tetragonal Zn11Th (space group I4_1/amd, no. 141) by r2SCAN -> ρ 8.46 g/cc, formation energy ΔEcp relative to the most competing phases -7 meV/atom, cohesive energy 2.05 eV/atom, density of states at the Fermi energy 0.31 per eV per atom
tetragonal SnTiO4 (space group P-42_1m, no. 113) by r2SCAN+rVV10 -> ρ 5.71 g/cc, formation energy ΔEcp relative to the most competing phases 40 meV/atom, cohesive energy 5.92 eV/atom
pyrite-type ZnSe2 by r2SCAN+rVV10 -> ρ 6.01 g/cc, formation energy ΔEcp relative to the most competing phases 107 meV/atom, cohesive energy 2.81 eV/atom
orthorhombic Ti3SiC (space group Cmcm, no. 63) by r2SCAN -> ρ 4.51 g/cc, formation energy ΔEcp relative to the most competing phases 8 meV/atom, cohesive energy 6.13 eV/atom, density of states at the Fermi energy 0.61 per eV per atom
NaLiZnTe2 (space group P3m1) by r2SCAN+rVV10 -> ρ 4.53 g/cc, formation energy ΔEcp relative to the most competing phases 17 meV/atom, cohesive energy 2.79 eV/atom
triclinic MnIn8P7F48 (space group P1, no. 1) by r2SCAN -> ρ 3.67 g/cc, formation energy ΔEcp relative to the most competing phases 88 meV/atom, cohesive energy 3.98 eV/atom
orthorhombic Pr2GeP (space group Cmcm, no. 63) by HSE06 -> ρ 6.10 g/cc, formation energy ΔEcp relative to the most competing phases -5 meV/atom
FePt15Sc16O56 (space group C2/m) by r2SCAN -> ρ 7.99 g/cc, formation energy ΔEcp relative to the most competing phases 7 meV/atom, cohesive energy 5.73 eV/atom
tetragonal Y3C4 (space group P4/mnc, no. 128) by r2SCAN -> ρ 4.96 g/cc, formation energy ΔEcp relative to the most competing phases -8 meV/atom, cohesive energy 6.59 eV/atom, density of states at the Fermi energy 0.20 per eV per atom
triclinic MgCl6 (space group P-1, no. 2) by r2SCAN+rVV10 -> ρ 2.33 g/cc, formation energy ΔEcp relative to the most competing phases 56 meV/atom, cohesive energy 2.40 eV/atom
orthorhombic BaIBr (space group Pnma, no. 62) by r2SCAN+rVV10 -> ρ 5.16 g/cc, formation energy ΔEcp relative to the most competing phases -46 meV/atom, cohesive energy 4.09 eV/atom; vs measured: BaIBr (Pnma): density = 5.2 g/cm³ (single crystal, Eu-doped)
triclinic Pt4MgCu4La16Ba7O40 (space group P1, no. 1) by r2SCAN+U -> ρ 7.23 g/cc, formation energy ΔEcp relative to the most competing phases 42 meV/atom
KCu2NbS4 (space group Ama2) by r2SCAN -> ρ 3.41 g/cc, formation energy ΔEcp relative to the most competing phases -8 meV/atom, cohesive energy 4.36 eV/atom
triclinic Ti11O18 (space group P1, no. 1) by r2SCAN -> ρ 4.43 g/cc, formation energy ΔEcp relative to the most competing phases 23 meV/atom, cohesive energy 6.74 eV/atom, density of states at the Fermi energy 0.29 per eV per atom
tetragonal CuIr (space group P4/nmm, no. 129) by r2SCAN -> ρ 16.40 g/cc, formation energy ΔEcp relative to the most competing phases 55 meV/atom, cohesive energy 5.44 eV/atom, density of states at the Fermi energy 0.66 per eV per atom
monoclinic V2CaO6 (space group C2/m, no. 12) by r2SCAN -> ρ 3.10 g/cc, formation energy ΔEcp relative to the most competing phases -12 meV/atom, cohesive energy 5.98 eV/atom
orthorhombic ordered GeTe0.8Se0.2 (space group Imm2, no. 44) by r2SCAN+rVV10 -> ρ 6.03 g/cc, formation energy ΔEcp relative to the most competing phases 45 meV/atom, cohesive energy 3.36 eV/atom
B2 RuSc by r2SCAN -> ρ 7.45 g/cc, formation energy ΔEcp relative to the most competing phases -33 meV/atom, cohesive energy 5.71 eV/atom, density of states at the Fermi energy 0.77 per eV per atom; vs measured: density = 7.4 g/cm³ (B2)
monoclinic Cs2GeSe3 (space group C2/m, no. 12) by r2SCAN+rVV10 -> ρ 4.31 g/cc, formation energy ΔEcp relative to the most competing phases -33 meV/atom, cohesive energy 3.36 eV/atom; vs measured: Cs2GeSe3 (monoclinic): density = 4.232 g/cm³ (single crystal, calculated from X-ray cell)
tetragonal SnHgAg2Se4 (space group I-4, no. 82) by r2SCAN+rVV10 -> ρ 6.37 g/cc, formation energy ΔEcp relative to the most competing phases 11 meV/atom, cohesive energy 2.94 eV/atom, density of states at the Fermi energy 0.00 per eV per atom; vs measured: SnHgAg2Se4 (orthorhombic, Pmn21): density = 6.523 g/cm³ (calculated from X-ray cell)
orthorhombic NbTe3 (space group Cmcm, no. 63) by r2SCAN+rVV10 -> ρ 7.34 g/cc, formation energy ΔEcp relative to the most competing phases 18 meV/atom, cohesive energy 3.96 eV/atom, density of states at the Fermi energy 0.41 per eV per atom
triclinic NbSn3Hf12O32 (space group P1, no. 1) by r2SCAN -> ρ 8.82 g/cc, formation energy ΔEcp relative to the most competing phases 53 meV/atom, cohesive energy 7.16 eV/atom
ZrNbC2 (space group R-3m) by r2SCAN -> ρ 7.15 g/cc, formation energy ΔEcp relative to the most competing phases -3 meV/atom, cohesive energy 7.67 eV/atom, density of states at the Fermi energy 0.31 per eV per atom
Ag6MgF12 (space group R-3) by r2SCAN+rVV10 -> ρ 5.69 g/cc, formation energy ΔEcp relative to the most competing phases 32 meV/atom, cohesive energy 3.32 eV/atom, density of states at the Fermi energy 0.35 per eV per atom